DFT results

With harmonic transition-state theory on rev-vdW-DF2, we obtain for the SiH2I2* → SiH2I* + I* step on Si-terminated NbSi2(10-12) at a N(CH3)2 precoverage of 3.9 nm⁻² (slab cell with a surface area of 1.53 nm²) (remark: this method missed its lab check on clean surfaces' barriers; the layer rearranges into a higher form than its reference, and a lower one may exist; only an estimate, as no saddle converged) a lg(k_rev/s⁻¹) at 300 °C, site-normalised, unit coverages of -3.7.
Calculations on the reaction Rh(MeCp)* + O* → Rh* + cyclo[C(CH3)(O)CHCHCHCH]* on Rh(100) with harmonic transition-state theory on RPBE//rev-vdW-DF2 (remark: the saddle is only one stage's, and another may be higher; DFT didn't follow the whole path) yield a lg(k_rev/s⁻¹) at 300 °C, site-normalised, unit coverages of 3.8.